With DD-RSH-CAM, we obtain for interstitial Pt in zinc-blende GaSb (F-43m) (remark: this charge state isn't settled) a Pt–Ga nearest-neighbour bond length for charge +1 of 2.54 Å.